Simulation summary

Crystal; Case; Method; Remark; Initial-state Ga 1s binding-energy shift (relative to its element's mean in the defect-free film) [eV]; Initial-state Ga 1s binding-energy shift (relative to the same atom without the defect) [eV]
amorphous oxide with a metal composition of In:Ga:Zn = 2:3:1; "Ga atom (bonded to 5 O; 3.53 Å from the defect) at an O vacancy holding one H (charge -1; as H on metal; the missing O was bonded to 1 In and 2 Ga; nearest metals Ga at 1.6 Å, Ga at 2.2 Å, In at 2.5 Å, Ga at 2.7 Å and Ga at 3.5 Å)"; r²SCAN; "not checked against measurements; a learned potential made the glass; it may ionize in a larger cell; metals trap two of the electrons, and in HSE06 such forms are almost never as stable as charge +1; without the cell's charged background, about 0.2 eV higher per unit of positive charge; with the core hole its sign may differ"; -0.80; -0.27
amorphous In-Ga-Zn oxide (In:Ga:Zn = 1:3:2); "Ga atom (bonded to 4 O; 3.10 Å from the defect) at an O vacancy holding one H (charge -1; as H on metal; the missing O was bonded to 3 Ga; nearest metals Ga at 1.6 Å, Ga at 1.8 Å, Ga at 2.1 Å, Ga at 3.4 Å and Ga at 3.6 Å)"; r²SCAN; "not checked against measurements; a learned potential made the glass; metals trap two of the electrons, and in HSE06 such forms are almost never as stable as charge +1; without the cell's charged background, about 0.2 eV higher per unit of positive charge; with the core hole its sign may differ"; 0.13; 0.00
low-density amorphous InGaZnO₄ (5.24 g/cm³); "Ga atom (neighbours O at 1.83, 1.84 and 1.87 Å; H at 1.65 Å; nearest metal Zn at 3.10 Å; 1.65 Å from the defect) at an O vacancy holding one H (charge +1; as H on metal; the missing O was bonded to 1 Ga and 2 Zn; nearest metals Ga at 1.9 Å, Zn at 2.1 Å, Zn at 2.2 Å, Zn at 3.0 Å and Ga at 3.0 Å)"; r²SCAN; "not checked against measurements; a learned potential made the glass; includes a lasting rearrangement of the glass; without the cell's charged background, about 0.2 eV higher per unit of positive charge; with the core hole its sign may differ"; 0.57; 0.66
amorphous oxide of In and Ga in the atomic ratio 3:1; "Ga atom (bonded to 5 O; 2.86 Å from the defect) at interstitial H (charge +1; as a hydroxyl; nearest metals In at 2.8 Å, Ga at 2.9 Å, In at 2.9 Å, In at 3.1 Å and In at 3.1 Å)"; r²SCAN; "not checked against measurements; a learned potential made the glass; includes a lasting rearrangement of the glass; without the cell's charged background, about 0.2 eV higher per unit of positive charge; with the core hole its sign may differ"; 0.14; 0.03
amorphous In-Ga oxide (In:Ga = 2:1); "Ga atom (bonded to 4 O; 2.44 Å from the defect) at interstitial H (charge -1; as a hydroxyl; nearest metals Ga at 2.4 Å, In at 2.4 Å, Ga at 2.4 Å, In at 2.7 Å and Ga at 2.7 Å)"; r²SCAN; "not checked against measurements; a learned potential made the glass; the structure isn't a minimum in HSE06; metals trap two of the electrons, and in HSE06 such forms are almost never as stable as charge +1; without the cell's charged background, about 0.2 eV higher per unit of positive charge; with the core hole its sign may differ"; -0.01; -0.09
amorphous In-Ga-Zn oxide (In:Ga:Zn = 1:1:4); "Ga atom (bonded to 5 O; 3.54 Å from the defect) at interstitial H (charge -1; as H on metal; nearest metals Ga at 1.6 Å, In at 2.2 Å, Zn at 2.5 Å, In at 3.4 Å and Ga at 3.5 Å)"; r²SCAN; "not checked against measurements; a learned potential made the glass; usually not the lowest form at this charge; includes a lasting rearrangement of the glass; without the cell's charged background, about 0.2 eV higher per unit of positive charge; with the core hole its sign may differ"; -0.02; 0.01
amorphous oxide with a metal composition of In:Ga:Zn = 3:1:2; "Ga atom (bonded to 5 O; to 4 O without the defect; 3.86 Å from the defect) at interstitial H (charge -1; as a hydroxyl; nearest metals Ga at 2.4 Å, In at 2.6 Å, Zn at 2.7 Å, In at 2.7 Å and In at 2.9 Å)"; r²SCAN; "not checked against measurements; a learned potential made the glass; metals trap two of the electrons, and in HSE06 such forms are almost never as stable as charge +1; includes a lasting rearrangement of the glass; without the cell's charged background, about 0.2 eV higher per unit of positive charge; with the core hole its sign may differ"; -0.28; -0.06
amorphous oxide with a metal composition of In:Ga:Zn = 2:2:1; "Ga atom (bonded to 5 O; 3.28 Å from the defect) at interstitial H (charge -1; as H on metal; nearest metals In at 1.9 Å, In at 1.9 Å, Zn at 3.0 Å, Ga at 3.3 Å and In at 3.4 Å)"; r²SCAN; "not checked against measurements; a learned potential made the glass; usually not the lowest form at this charge; without the cell's charged background, about 0.2 eV higher per unit of positive charge; with the core hole its sign may differ"; -0.12; -0.08